According to r2SCAN+rVV10, Ag3SAt (space group P21, no. 4) has a mean Bader effective charge Q_B of Ag of 0.32 e, a mean Bader effective charge Q_B of S of -0.70 e and a mean Bader effective charge Q_B of At of -0.25 e.

At the HSE level, Th3PuN6 (space group P-1) shows a theoretical lowest direct bandgap of 1.96 eV.

At the r²SCAN level, niobium digermanide (space group Fddd, no. 70) shows an interband imaginary permittivity ε″ at 3 eV of 20 and an interband imaginary permittivity ε″ at 5 eV of 20.

At the r2SCAN+rVV10 level, Pt(NH3)4Cl2·4NH3 (space group P21/c, no. 14) shows an energy above the hull (EAH) of 0.0 meV atom⁻¹, a cohesive energy per atom of 3.42 eV/atom, a volumetric mass density of 2.08 g/cm3 and a SOC-corrected formation energy of -0.469 eV/atom.